We ran OFR2 on MoTaW2 (Immm, no. 71) and found that its calculated band gap is 0.0 eV.

We ran DFT-LDA on La4PSe3 (I4/mmm) and found that its calculated band gap is 0.0 eV.

When the C2Sc2V (110) surface (C2/c, no. 15) (9.1 Å film) is calculated with r2SCAN meta-GGA, the γ_surf is 2.4 J m-2.

When the Fe2MnNi (11-20) surface (P3m1, no. 156) (7.3 Å film) is calculated with r2SCAN meta-GGA, the average DOS within approximately ±0.2 eV of the Fermi level is 0.747 states/eV per atom, the spin polarisation in the vicinity of the Fermi level is -56.77 % and the maximum atom-resolved spin moment is 4.210 Bohr magnetons.

We ran PET-OMat-S (machine-learned potential) on Cu3F2O2 (P21/c, no. 14) and found that its mean atomic volume is 12 Å³ per atom.

When S at the O position (S_O) (site 2 of 3) in ordered Hf0.25Ti0.75O2 (Immm, no. 71) (1 in 32) is calculated with HSE06 hybrid DFT, the calculated maximum gap around the Fermi energy is 2.569 eV and the calculated electronic gap between occupied and empty levels is 2.569 eV.

We ran r2SCAN meta-GGA on the AgAl3Ni2 (11-20) surface (P3m1, no. 156) (4.2 Å film) and found that its calculated band gap is 0.0 eV.

When Hf4GeSi (I422) is calculated with PET-OMat-S (machine-learned potential) (remark: without LO-TO splitting), the highest phonon wavenumber at q = 0 (without LO–TO splitting) is 319 1/cm.

We ran PBEsol+D3 on a 2D sheet of ordered BiSbTe1.5Se1.5 and found that its direction-averaged hole mass mh (harmonic mean) is 0.488 m₀.

When Ta at the Zr position (Ta_Zr) in LaSiZr (P4/nmm, no. 129) (1 in 8) is calculated with LAK (remark: doubtful: it includes the strain energy of another functional's geometry), the substitution energy is 0.4 eV.

We ran DFT (PBEsol) on CaI4Li2 (C2/m, no. 12) and found that its direction-averaged hole mass mh (harmonic mean) is 0.743 m₀, its G_VRH is 5.17 GPa, its E_VRH is 13.60 GPa, its ν (Hill average) is 0.316 and its polycrystalline longitudinal sound velocity is 2.254 km/s.

We ran r2SCAN-L on a neutral Hf vacancy (V_Hf) (site 1 of 2) in ordered Hf0.5Zr0.25Ti0.25S2 (P3m1, no. 156) (36-atom cell) and found that its calculated maximum gap around the Fermi energy is 0.553 eV and its calculated electronic gap between occupied and empty levels is 0.553 eV.

We ran HISS+SOC on the Cd2O4Sn (100) surface (C2/m, no. 12) (10.0 Å film) (remark: doubtful: it includes the strain energy of another functional's geometry) and found that its γ_surf is 0.6 J m-2.

When a neutral Cr vacancy (site 2 of 2) in MnCr2GeSe6 (R3) (30-atom cell) is calculated with PBEsol+DMFT, the max. long-lived d moment (PM state) is 3.841 Bohr magnetons and the maximum equal-time d-shell moment is 3.974 Bohr magnetons.

We ran AM05 on Ag2AlF5 (Immm, no. 71) and found that its direction-averaged hole mass mh (harmonic mean) is 5.186 m₀.

When a sheet of Zr4S5SeTe2 (Pm) (2 layers) is calculated with rVV10, the cleavage energy Ecl is 0.4 J m-2.